Calculated properties

Crystal; Symmetry; Theory; Net moment [μB per atom]
NaRuHgAs; #129; PBEsol; 0.0
SrCa(TeO3)2; #1; r2SCAN; 0.0
SrAcClF4; #160; r²SCAN+rVV10; 0.0
NaIr2B2; #70; r2SCAN; 0.0